r2SCAN+rVV10 run on Ag3ScCl6 [No. 148] finished: magnetic moment = 0.00 μB per atom
DFT-r2SCAN run on B19′ ZrCu martensite finished: magnetic moment = 0.00 μB per atom
DFT-PBE run on MoIr3 [No. 221] finished: magnetic moment = 0.00 μB per atom
DFT-r2SCAN run on NaLaScNbO6 [C2/m] finished: magnetic moment = 0.00 μB per atom
DFT-r2SCAN run on Sr3Pt17Au5 [R-3m] finished: magnetic moment = 0.00 μB per atom
DFT-r2SCAN run on K2FeF4 [I4/mmm] finished: magnetic moment = 0.00 μB per atom
DFT-r2SCAN run on Mg2RuPt [Fm-3m] finished: magnetic moment = 0.00 μB per atom
DFT-PBEsol run on Ti5Sn2Si [I4/mcm] finished: magnetic moment = 0.00 μB per atom
DFT-r2SCAN run on YTiB4 [No. 191] finished: magnetic moment = 0.00 μB per atom
HSE06+D3 run on calcium disulphide [No. 194] finished: magnetic moment = 0.00 μB per atom
DFT-r2SCAN run on Lu2Ni8Be9 [No. 166] finished: magnetic moment = 0.00 μB per atom
DFT-r2SCAN run on NbW2B6 [No. 191] finished: magnetic moment = 0.00 μB per atom
DFT-r2SCAN run on Ti2GaC MAX phase finished: magnetic moment = 0.00 μB per atom
DFT-r2SCAN run on tribarium tungstate [No. 14] finished: magnetic moment = 0.00 μB per atom
DFT-PBE run on CsCuMnS2 [I-4m2] finished: magnetic moment = 0.00 μB per atom
r2SCAN+rVV10 run on KBiFe2O5 [Pbcn] finished: magnetic moment = 0.00 μB per atom
DFT-r2SCAN run on K4PdSn4 [No. 15] finished: magnetic moment = 0.00 μB per atom
r2SCAN+rVV10 run on KAgF2 [No. 227] finished: magnetic moment = 0.00 μB per atom
DFT-r2SCAN run on Li4CuZnO4 [No. 44] finished: magnetic moment = 0.00 μB per atom
r2SCAN+rVV10 run on KNi4Sb2 [No. 166] finished: magnetic moment = 0.00 μB per atom
DFT-r2SCAN run on VMn2Co3As3 [No. 44] finished: magnetic moment = 0.78 μB per atom
DFT-r2SCAN run on ErCoB4 [No. 55] (remark: 4f moments left out; the magnetic order is undecided) finished: magnetic moment = 0.00 μB per atom
DFT-PBE run on trisodium niobate [No. 13] finished: magnetic moment = 0.00 μB per atom
DFT-PBE run on ScFe2Si2 [No. 139] finished: magnetic moment = 0.00 μB per atom
DFT-PBE run on CrV4N5 [P-6m2] finished: magnetic moment = 0.00 μB per atom
DFT-r2SCAN run on NaCuS [Pnma] finished: magnetic moment = 0.00 μB per atom
DFT-r2SCAN run on BaAu2SnS5 [No. 20] finished: magnetic moment = 0.00 μB per atom
DFT-PBE run on K2PdTe [No. 194] finished: magnetic moment = 0.00 μB per atom
DFT-PBE run on Hf4Ir3 [No. 220] finished: magnetic moment = 0.00 μB per atom
DFT-PBE run on Bi2Sb2Te3 [No. 166] finished: magnetic moment = 0.00 μB per atom
r2SCAN+D4 run on Ge2H7Cl3 [P1] finished: magnetic moment = 0.00 μB per atom
DFT-PBE run on LaCuZnP2 [No. 11] finished: magnetic moment = 0.00 μB per atom